Simulation summary

formula & system & method & remark & core-level Zn 2p binding-energy shift (relative to its element's mean in the defect-free film) [eV] \\
\hline
amorphous InGaZnO$_{4}$ with a low mass density of 5.53 g cm⁻³ & Zn atom (neighbours O at 1.93, 1.94 and 2.07 Å; H at 1.76 Å; nearest metal In at 2.84 Å; 1.76 Å from the defect) at interstitial H (charge -1; as H on metal; nearest metals Zn at 1.8 Å, In at 1.9 Å, Zn at 2.5 Å, Ga at 2.8 Å and In at 3.1 Å) & HSE06 ΔSCF on r2SCAN geometries & not checked against measurements; a learned potential made the glass; usually not the lowest form at this charge; without the cell's charged background, about 0.2 eV higher per unit of positive charge & -0.19 \\